Simulation summary

formula; space group; functional; result
cubic dysprosium phosphide (DyP); Fm-3m; r2SCAN meta-GGA; "Bader partial charge averaged over Dy sites 1.77 e; Bader partial charge averaged over P sites -1.77 e"
monoclinic potassium lithium palladium oxide (K3LiPd2O6); C2/m; r2SCAN meta-GGA; "Bader partial charge averaged over K sites 0.82 e; Bader partial charge averaged over Li sites 0.90 e; Bader partial charge averaged over Pd sites 1.42 e; Bader partial charge averaged over O sites -1.03 e"